DFT-r2SCAN gives a trigonal P2 Sr1 Zn2(10-11) slab (P-3m1, No. 164) (Zn termination above P) an outer atoms move out from slab middle (Zn) of -0.57 Å.
DFT-r2SCAN gives a tetragonal O2 Sr1(105) slab (I4/mmm, No. 139) (half a plane of O2 Sr1 termination above O2 Sr1) an outer atoms move out from slab middle (Sr) of -0.20 Å and an outer atoms move out from slab middle (O) of -0.03 Å.
DFT-r2SCAN predicts that a monoclinic Bi2 O12 S3(100) slab (C2/c, No. 15) (O termination above O) has an outer atoms move out from slab middle (O) of -0.61 Å.
DFT-r2SCAN predicts that an orthorhombic O8 Ru1 Ti3(001) slab (Immm, No. 71) (2 O termination above Ti3RuO4) has an outer atoms move out from slab middle (O) of 0.02 Å.
r²SCAN+rVV10 gives the (10-11) surface of RbCeSe2 (R-3m) (ending in half a plane of Rb over Se) an outer atoms move out from slab middle (Rb) of 0.06 Å.
DFT-r2SCAN predicts that a monoclinic NiCo2Se4(100) slab (C2/m, No. 12) (half a plane of Ni termination above 2 Se) has an outer atoms move out from slab middle (Ni) of -0.41 Å.
r²SCAN+rVV10 gives a tetragonal I1 Se2 Tl5(001) slab (I4/mcm, No. 140) (half a plane of I termination above 2 Tl) an outer atoms move out from slab middle (I) of -0.08 Å.
DFT-r2SCAN gives a half-Heusler YbPtSb(100) slab (half a plane of Pt termination above YbSb) an outer atoms move out from slab middle (Pt) of -0.49 Å.
DFT-r2SCAN predicts that an orthorhombic Ag1 As2 La1(100) slab (Pbcm, No. 57) (LaAs termination above Ag) has an outer atoms move out from slab middle (La) of -0.34 Å and an outer atoms move out from slab middle (As) of -0.16 Å.
DFT-r2SCAN predicts that the (001) surface of KSi2P3 (C2/c) (ending in P over K) has an outer atoms move out from slab middle (P) of 0.05 Å.
DFT-r2SCAN predicts that the (010) surface of Ca5In2N4 (Cmce) (ending in half a plane of Ca over InN) has an outer atoms move out from slab middle (Ca) of -0.06 Å.
DFT-r2SCAN gives an orthorhombic Al4 Ce1 Ni1(100) slab (Cmcm, No. 63) (Al4 Ce1 Ni1 termination above Al4 Ce1 Ni1) an outer atoms move out from slab middle (Ni) of -0.13 Å and an outer atoms move out from slab middle (Ce) of 0.16 Å.
r²SCAN+rVV10 predicts that an α-Bi2Te3(0001) slab (Te termination above Bi) has an outer atoms move out from slab middle (Te) of 0.00 Å.
DFT-r2SCAN gives a tetragonal ordered Zr2Ge0.5Si0.5(101) slab (P4/mcc, No. 124) (2 Zr termination above GeSi) an outer atoms move out from slab middle (Zr) of -0.15 Å.
DFT-r2SCAN predicts that a tetragonal Cu1 Ge1 P1 Zr1(112) slab (P4/nmm, No. 129) (P termination above Zr2Cu2Ge2) has an outer atoms move out from slab middle (P) of -0.01 Å.
DFT-r2SCAN gives a L21 TbAg2In(110) slab (TbAg2In termination above TbAg2In) an outer atoms move out from slab middle (Tb) of 0.06 Å, an outer atoms move out from slab middle (Ag) of 0.02 Å and an outer atoms move out from slab middle (In) of -0.04 Å.